Simulation summary

| Compound | Symmetry | System | Method | Result |
|---|---|---|---|---|
| Ta7Mo | R-3m | +3.6% uniaxial strain along [1-100] | LDA | density of states within about 0.2 eV of the Fermi level 1.219 states/eV per atom |
| Mn2Pd4InSn | R-3m | spin-polarized, FM | LDA | density of states within about 0.4 eV of the Fermi level 0.514 states/eV per atom; spin polarisation near the Fermi level -24.77 %; largest spin moment on one atom 3.649 μB |
| Zn3Si2GeP6 | C2 | - | r²SCAN | lattice constant a 12.15 Å; lattice constant b 5.300 Å; lattice constant c 7.613 Å; density 3.683 g/cm³; mean distance to the nearest neighbour 2.297 Å; β of the conventional cell 110.0 ° |
| MoSnO2 | P3m1 | - | rev-vdW-DF2 | volume 14 Å³/atom |
| BaAl2SnO6 | R-3 | - | MACE-MPA-0+D3(BJ) (machine-learned potential) | bulk modulus 116 GPa |
| C12H20CoN2O12 | C2/m | external pressure of 1.5 GPa | HSE06 | magnetic moment 0.1 μB/atom |
| Rb4RuO4 | C2/m | - | MACE-MPA-0 (machine-learned potential) | bulk modulus 26 GPa |
| BaAgNaSe2 | Cmme | on the lattice of BaAgCuSe2 | PBEsol | calculated smallest direct gap 1.243 eV |